{"compound": "a-Si2N2O with NH2, OH and NH surface densities of 1.7, 3.4 and 3.4 nm⁻²", "system": "reaction O-H* + Ru(tmm)(CO)3 → O-Ru(CO)3(tmm·H)* (Ru(tmm)(CO)3 = tricarbonyl(trimethylenemethane)ruthenium), slab cell with a surface area of 1.18 nm²", "method": "r2SCAN+rVV10", "remark": "this method missed its lab check on barriers; its edge-sharing tetrahedra may be unusually reactive; one patch of a glass that a learned potential made; the slab has a lower form", "energy barrier with respect to the adsorbed state [eV]": 1.03, "TS energy relative to separated reactants [eV]": 0.30}
{"compound": "the aqueous conversion of [Co(NH3)5(H2O)]²⁺ (octahedral, quartet) to [Co(NH3)5(H2O)]²⁺ (octahedral, doublet)", "method": "PBE0-D3(BJ)/SMD//B3LYP-D4 with no outer waters", "remark": "not checked against measurements", "ΔG⦵ at 25 °C [kJ mol⁻¹]": 43.0}
{"compound": "parallel bilayer of WSi2N4 midway between AbBcBbA BcCaCcB and AbBcBbA CaAbAaC stacking", "system": "stacking sequence read from the bottom up, capital letters denote anions", "method": "r2SCAN+rVV10", "remark": "not checked against measurements", "energy relative to AbBcBbA BcCaCcB stacking [meV per unit cell]": 12.71, "d_int (distance between the layers' facing atomic planes) [angstrom]": 3.076}
{"compound": "clean Au(111)", "system": "ordered monolayer of the thiol C7H8S (R-SH → RS* + ½ H2, R = benzyl), surface density 3.92 molecules per nm², 2 in each cell", "method": "BEEF-vdW on rev-vdW-DF2 geometries", "remark": "not checked against measurements; without the metal adatoms that real thiolates bind; without the herringbone reconstruction", "SAM formation energy per molecule vs the unfunctionalized surface and gas-phase precursor (negative if exothermic) [eV]": -0.35}
{"compound": "bond scission of adsorbed CCHCHCCCHO that gives CCHCHCCCO* and H* on iridium (211)", "method": "harmonic transition-state theory on r2SCAN+rVV10//rev-vdW-DF2", "remark": "the same calculation in rev-vdW-DF2 missed its lab check on barriers", "log₁₀ of the forward rate constant k_f (s⁻¹) at 200 °C": 6.3, "log₁₀ of the forward rate constant k_f (s⁻¹) at 300 °C": 7.6, "log₁₀ of the forward rate constant k_f (s⁻¹) at 400 °C": 8.6, "log10 of the reverse rate constant in s⁻¹ at 300 °C, per site at unit coverages": 4.1}
{"compound": "HI(a) → H(a) + I(a) dissociation step on the Si-terminated NiSi2(111) facet", "method": "harmonic transition-state theory on r2SCAN+rVV10//rev-vdW-DF2", "remark": "the same calculation in rev-vdW-DF2 missed its lab check on barriers", "log₁₀ of the forward rate constant k_f (s⁻¹) at 200 °C": 11.1, "log₁₀ of the forward rate constant k_f (s⁻¹) at 300 °C": 11.4, "log₁₀ of the forward rate constant k_f (s⁻¹) at 400 °C": 11.5, "log10 of the reverse rate constant in s⁻¹ at 300 °C, per site at unit coverages": -1.9, "log10 of the reactive sticking coefficient at 300 °C": -1.1}
{"compound": "amorphous SiO2 surface with an OH density of 4.1 nm⁻²", "system": "reaction Mo(CO)6 → Mo(CO)5* + CO at a full inhibitor layer of (dimethylamino)trimethylsilane (bound by SiMe3(NMe2) + H* → SiC3H9* + C2H7N; 2.8 per nm²), less one molecule per cell,, 1.45 nm² surface unit cell, gas-phase pressure of 10 Pa", "method": "transition-state theory on optB88-vdW//r2SCAN+rVV10", "remark": "not checked against measurements; one patch of a glass that a learned potential made; the slab has a lower form; with estimated vibrations", "k_B T² d ln k/dT for the reaction from the adsorbed state at 250 °C [eV]": 1.35, "log10(k/s⁻¹) from the adsorbed state at 250 °C": -0.2, "log10 of the back-reaction rate constant in s⁻¹ at 250 °C": 9.6, "−k_B d ln k_des/d(1/T) of the gaseous product at 250 °C [eV]": 0.15, "common logarithm of k_des in s⁻¹ for the volatile product at 250 °C": 12.1, "log10 of the reaction probability at 250 °C": -10.0}
{"compound": "clean Ru(0001)", "system": "reaction Ru(chd)(CO)3 → Ru(chd)(CO)3* (between the inhibitors; Ru(chd)(CO)3 = tricarbonyl(1,3-cyclohexadiene)ruthenium) at a full inhibitor layer of 3-hexyne (bound by hexyne → C6H9* + ½ H2; 3.2 per nm²), less one molecule per cell,, 1.57 nm² surface unit cell, gas-phase pressure of 10 Pa", "method": "transition-state theory on r2SCAN+rVV10", "remark": "not checked against measurements; from a constrained structure, not a true saddle; the inhibitors move aside, over an unknown barrier; the top may be a constrained point on the way into the layer; with estimated vibrations", "k_B T² d ln k/dT for the reaction from the adsorbed state at 250 °C [eV]": 0.33, "log₁₀ of the Arrhenius prefactor for the surface reaction starting from the adsorbed state, in s⁻¹, at 250 °C": 10.6, "log10(k/s⁻¹) from the adsorbed state at 250 °C": 7.5, "log10 of the reaction probability at 250 °C": -5.9}
{"compound": "CCCC(ads) → 2 C2(ads) on NiSi(111) with Ni/Si termination", "method": "rev-vdW-DF2", "remark": "not checked against measurements", "reaction energy with each species adsorbed separately [eV]": -0.16}
{"compound": "antiparallel-stacked PtS2 bilayer in the AbC AcB configuration", "system": "-2% in-plane biaxial strain, sites labeled bottom to top, uppercase for anions and lowercase for cations", "method": "r2SCAN+rVV10", "remark": "not checked against measurements", "d_int (distance between the layers' facing atomic planes) [angstrom]": 2.986, "out-of-plane potential difference (top minus bottom, in vacuum) [mV]": 88.0, "interlayer shear mode (SM) frequency for rigid layers [cm^-1]": 18.1, "rigid-layer compressional mode frequency [cm^-1]": 27.9, "difference in mean electrostatic potential at the atomic sites (upper layer minus lower) [mV]": 82.1, "bottom-to-top interlayer electron transfer Δn [×10¹² cm⁻²]": -2.83}
{"compound": "aqueous cleavage of the Si-Si bond of SiH3-SiH3 (a cluster model of silicon) by two HF", "system": "direct reaction with 1 M pre-associated etchant without forming an adduct, 3 extra explicit solvent waters", "method": "ωB97M-V/SMD//B3LYP-D4", "remark": "this method missed its lab check", "ΔG‡ component at 25 °C from the electronic energy in vacuum [kJ mol⁻¹]": 109.8, "continuum solvation contribution to the Gibbs energy of activation at 25 °C [kJ mol⁻¹]": -37.2, "zero-point correction to the Gibbs free energy barrier at 25 °C [kJ mol⁻¹]": 0.9, "thermal enthalpy part of the Gibbs energy barrier at 25 °C [kJ mol⁻¹]": 1.5, "entropic component of the activation free energy (−TΔS, 25 °C) [kJ mol⁻¹]": 43.2}
{"compound": "Si", "space_group": "Fd-3m", "system": "recoiling Si atom, bonded to 4 Si, 144-atom cell at 0 K, kicked along [0.33 0.32 1], 30° from pointing at a bonded neighbour, on a line that passes 1.2 Å from the Si atom 2.0 Å ahead", "method": "r2SCAN molecular dynamics", "max. KE of any other atom (E_PKA = 22.6 eV) [eV]": 6.6, "max. KE of any other atom (E_PKA = 24.8 eV) [eV]": 7.1}
{"compound": "borophosphosilicate glass with three B and two P to 14 Si (modelled as Si28B6P4O75)", "system": "reaction B-O + H2O → B-OH + H-O of one molecule with one B-O bond, at one 1.37 Å bond picked as typical, with the attacked B bonded to 3 O, and the leaving O to 1 B and 1 Si at an angle of 138° to the bond", "method": "r2SCAN+rVV10", "remark": "not checked against measurements; the glass is a bond-switching model", "E(pre-reaction complex) − E(empty glass) − E(free molecule) [eV]": -0.59}
{"compound": "the gas-phase dissociation NiCp(allyl)⁻ → NiCp + allyl⁻", "method": "ωB97M-V//ωB97X-D3(BJ)", "remark": "not checked against measurements", "0 K dissociation energy [eV]": 2.81}
{"compound": "B1 magnesium oxide", "system": "H interstitial defect (H_i), charge -1, atom: Mg with 6 O at 1.97 to 2.13 Å, 3.5 Å from the defect", "method": "r2SCAN ΔSCF", "remark": "such values missed their lab check, which had only other elements; the frozen core may make Mg's shifts 10 to 20% too large", "ΔBE(Mg 2p) vs. defect-free bulk [eV]": -0.61, "initial-state contribution to the Mg 2p core-level shift relative to the perfect crystal [eV]": -0.58, "core-hole screening component of the magnesium 2p XPS chemical shift vs. the defect-free crystal [eV]": -0.03}
{"compound": "ligand exchange [Cu(H2O)6]²⁺ + C3H2O4²⁻ ⇄ [Cu(C3H2O4)(H2O)3]⁰ + 3 H2O in aqueous medium", "system": "ligand, in any protonation state: malonate", "method": "ωB97M-V/SMD//B3LYP-D4 with 12 explicit outer waters", "remark": "this method missed its lab check; the method's mean absolute error on like measurements is 1.8 log units", "log K for binding at 25 °C": 9.5, "standard reaction Gibbs energy at 25 °C [kJ mol⁻¹]": -54.1}
{"compound": "180° (100) wall between ferroelectric domains of Pca21 orthorhombic HfO2", "system": "ε_biaxial = -2% in the plane perpendicular to the polar axis, tetragonal pattern preserved, polar layers in register", "method": "LDA on r2SCAN+rVV10 geometries", "remark": "not checked against measurements", "domain wall energy [mJ/m²]": 300.7, "barrier to translate the whole wall by one step with each O remaining in its original cation tetrahedron [mJ/m²]": 88.6}
{"compound": "a 6-atom W cluster on monolayer MoTe2", "system": "lowest heaped or upright form", "method": "r2SCAN+rVV10", "remark": "the program warned about an electronic state", "smallest W-W separation within the cluster [angstrom]": 2.47, "min. distance to a surface tellurium atom [angstrom]": 2.68, "overall charge state of the cluster from Bader charge analysis [e]": 0.96, "Σm_Hirshfeld over the cluster atoms (spin only) [μ_B]": 1.8, "cluster–support adhesion energy, E_adh (gas-phase cluster fixed in the adsorbed geometry as reference, positive for binding) [eV]": 5.32}
{"compound": "hexagonal tantalum nitride", "space_group": "P-6m2, hexagonal", "system": "WC-type, (0001)[2-1-10] shear, other stress components relaxed", "method": "r2SCAN", "remark": "not checked against measurements; in r2SCAN an instability sets in before the peak", "engineering shear strain at peak shear stress [%]": 24.5}
{"compound": "180° (010) wall between ferroelectric domains of Pca21 orthorhombic ZrO2", "system": "locally Pbca wall with reversed tetragonal pattern and polar layers in register, biaxial strain +1% across the polar axis", "method": "HSE06 on r2SCAN+rVV10 geometries", "remark": "not checked against measurements", "domain wall energy [mJ/m²]": 24.9, "domain-wall propagation barrier for one step of the whole wall, O crossing the cation plane [mJ/m²]": 240.2}
{"compound": "β-Si3N4(0001) with NH2 and NH coverages of 6.0 and 6.0 nm⁻²", "system": "band of the antisymmetric N-H stretch of NH2 bonded to Si (one mode per cell) at the reacting site before the step N-HfCl3* + NH3 → N-HfCl2(NH2)* + HCl (earlier: HfCl4 binds at N-H and loses Cl as HCl), A_cell = 1.5 nm²", "method": "PBEsol", "remark": "such values missed their lab check in r2SCAN+rVV10", "ω_harm [cm^-1]": 3547}
{"compound": "one Co atom on free-standing pristine monolayer 1H-MoTe2", "system": "where it lands", "method": "r2SCAN+rVV10", "Bader charge of Co [e]": 0.12, "Hirshfeld moment on Co [μ_B]": 1.28, "net magnetic moment (spin) [μ_B]": 1, "closest Co–Te distance [angstrom]": 2.36, "closest Co–Mo distance [angstrom]": 2.64}
{"compound": "polar orthorhombic Hf0.5Zr0.5O2 (space group 29) with a cation-site Si fraction of 6.25%", "system": "one Hf15Zr15Si2O64 quasi-random supercell as a single-domain (111) film, equibiaxial strain of 0%, Voigt axes set with 1 on the long axis and 3 on the polarization vector counted from the fluorite structure", "method": "PBEsol", "remark": "not checked against measurements", "elastic constant C44 [GPa]": 74, "elastic constant C55 [GPa]": 31, "elastic constant C66 [GPa]": 92}
{"compound": "SiH3Cl* → SiH2Cl* + H* step on ruthenium/silicon-terminated CsCl-type RuSi(110)", "method": "harmonic transition-state theory on RPBE//rev-vdW-DF2", "remark": "it probably has a faster way to split", "log₁₀ of the forward rate constant k_f (s⁻¹) at 200 °C": 9.9, "log₁₀ of the forward rate constant k_f (s⁻¹) at 300 °C": 10.5, "log₁₀ of the forward rate constant k_f (s⁻¹) at 400 °C": 11.0, "log10 of the reverse rate constant in s⁻¹ at 300 °C, per site at unit coverages": 10.0, "log10 of the reactive sticking coefficient at 300 °C": 0.0}
{"compound": "CH3NCH* on Mo(110)", "method": "r2SCAN+rVV10//rev-vdW-DF2", "remark": "the same calculation in rev-vdW-DF2 missed its lab check", "reaction energy to form it from the gases CH4, NH3 and H2 [eV]": 0.63}
{"compound": "gaseous Ba(thd)2", "system": "thd: 2,2,6,6-tetramethyl-3,5-heptanedionato", "method": "PBE0-D3(BJ)", "Ba-O bond length (central atom to ligand) [angstrom]": 2.527, "IAO charge on the central Ba [e]": 1.89, "q(Ba) of the central atom from Bader analysis [e]": 1.71}
{"compound": "F + Hf system (two neutral atoms in free space)", "system": "spin-polarized (unrestricted), lowest state found", "method": "scalar-relativistic r2SCAN", "⟨S²⟩ at 0.5 Å": 0.76, "⟨S²⟩ at 0.6 Å": 0.76, "⟨S²⟩ at 0.7 Å": 0.76, "⟨S²⟩ at 0.8 Å": 1.76, "⟨S²⟩ at 0.9 Å": 3.76, "⟨S²⟩ at 1 Å": 0.76}
{"compound": "[Ba(C6H4O2)(H2O)8](aq)", "system": "distorted bicapped square antiprismatic, singlet, ligand bound by 2 phenolic O; ligand, in any protonation state: catecholate", "method": "ωB97M-V/SMD//B3LYP-D4 with no outer waters", "highest Wiberg bond order from Ba to the ligand's phenolic O": 0.03, "highest Wiberg bond index (WBI) between Ba and a coordinated water molecule": 0.04}
{"compound": "wurtzite zinc oxide", "system": "N incorporated on the O sublattice (NO), total magnetic moment 2 μB for q = +1 and 1 μB for q = 0", "method": "r2SCAN", "remark": "one charge is never the lowest (negative U); one charge would lose its carrier to a band; such values missed their lab check", "effective mode energy in charge state +1, one-dimensional +1/0 configuration coordinate [meV]": 15, "lattice relaxation energy in charge state 0, starting from the relaxed structure of charge state +1 [eV]": 0.29, "Huang–Rhys factor in charge state 0, starting from the geometry of charge state +1": 7.3, "effective mode energy in charge state 0, one-dimensional +1/0 configuration coordinate [meV]": 20, "PL FWHM (0 K, electron capture, initial charge +1) [eV]": 0.30}
{"compound": "gas-phase oxidative addition Rh(C2H4)2(acac) + NH3 → RhH(C2H4)2(acac)(NH2)", "system": "acac: acetylacetonate", "method": "ωB97X-D3(BJ)", "Hirshfeld charge of Rh in the first reactant [e]": 0.36, "second reactant's reacting N–H bond length [angstrom]": 1.01, "Mayer bond order in reactant 2 of the N–H bond involved in the reaction": 1.00, "Hirshfeld charge on N in the second reactant [e]": -0.33}
{"compound": "amorphous ternary oxide containing gallium and zinc in a mole ratio of 1 to 5", "system": "O atom (neighbours Ga at 1.81 Å (which has 4 O), Zn at 1.93 Å (3 O), Zn at 2.00 Å (5 O); 2.7 Å from the defect) at interstitial H (charge 0; as H on metal; nearest metals Zn at 1.6 Å, Zn at 1.7 Å, Zn at 2.6 Å, Zn at 2.7 Å and Ga at 3.3 Å)", "method": "HSE06 on r2SCAN geometries", "remark": "a learned potential made the glass; the structure isn't a minimum in HSE06; this form is never the stable one in HSE06", "l = 0 component of the spin population in the atom's PAW augmentation sphere [electrons]": 0.003, "spin-up minus spin-down p occupancy of the atom's PAW sphere [electrons]": 0.111}
{"compound": "gas-phase ion-pair formation e⁻ + TeH(vinyl) → Te(vinyl)⁺ + H⁻ + e⁻", "method": "CCSD(T)//ωB97X-D3(BJ)", "remark": "not checked against measurements", "E_th (thermochemical, 0 K) [eV]": 10.21}